CsTe<sub>2</sub>O<sub>6</sub> (space group Fd-3m, cubic); r2SCAN meta-GGA; N(E<sub>F</sub>) with SOC 0.03 per eV per atom
La<sub>2</sub>IrZn<sub>3</sub>Ge<sub>4</sub> (space group P-4m2, tetragonal); r2SCAN meta-GGA; N(E<sub>F</sub>) with SOC 0.46 per eV per atom
Ti<sub>2</sub>Ni<sub>2</sub>IrCuAl<sub>2</sub> (space group P-4m2, tetragonal); r2SCAN meta-GGA; N(E<sub>F</sub>) with SOC 0.60 per eV per atom; cohesive energy E<sub>c</sub> including the spin-orbit interaction 5.14 eV/atom
CuCrTe4 (space group C2/m); r2SCAN+rVV10; N(E<sub>F</sub>) with SOC 0.25 per eV per atom
Ba<sub>2</sub>In<sub>6</sub>Sn<sub>3</sub> (space group P-62m, hexagonal); r2SCAN meta-GGA; N(E<sub>F</sub>) with SOC 0.47 per eV per atom
Nb<sub>2</sub>Ru<sub>5</sub>B<sub>2</sub>Sb (space group P4/mbm, tetragonal); r2SCAN meta-GGA; N(E<sub>F</sub>) with SOC 0.20 per eV per atom
La<sub>6</sub>Ge<sub>3</sub>TeS<sub>2</sub> (space group C2/m, monoclinic); r2SCAN+rVV10; N(E<sub>F</sub>) with SOC 0.16 per eV per atom
Ta<sub>4</sub>CoNi (space group I422, tetragonal); r2SCAN meta-GGA; N(E<sub>F</sub>) with SOC 0.87 per eV per atom; cohesive energy E<sub>c</sub> including the spin-orbit interaction 6.77 eV/atom
LaPt<sub>2</sub>Cu<sub>3</sub> (space group Cmmm, orthorhombic); r2SCAN meta-GGA; N(E<sub>F</sub>) with SOC 0.32 per eV per atom; cohesive energy E<sub>c</sub> including the spin-orbit interaction 4.92 eV/atom
Li<sub>2</sub>Tl (space group Cmcm, orthorhombic); r2SCAN meta-GGA; N(E<sub>F</sub>) with SOC 0.26 per eV per atom
Sc<sub>2</sub>MnAuC (space group P4/mmm, tetragonal); r2SCAN meta-GGA; N(E<sub>F</sub>) with SOC 0.33 per eV per atom
ScZrPd<sub>2</sub>Sn<sub>2</sub> (space group R3m, rhombohedral); r2SCAN meta-GGA; N(E<sub>F</sub>) with SOC 0.47 per eV per atom
Hf<sub>2</sub>Pd<sub>9</sub>Sn (space group P4/mmm, tetragonal); r2SCAN meta-GGA; N(E<sub>F</sub>) with SOC 0.17 per eV per atom
AgTe2 (space group Pa-3); r2SCAN+rVV10; N(E<sub>F</sub>) with SOC 0.61 per eV per atom
Ni<sub>2</sub>AuIn (space group Fm-3m, cubic); r2SCAN meta-GGA; N(E<sub>F</sub>) with SOC 0.56 per eV per atom
Cu3Co3Te8 (space group R-3m); r2SCAN meta-GGA; N(E<sub>F</sub>) with SOC 0.40 per eV per atom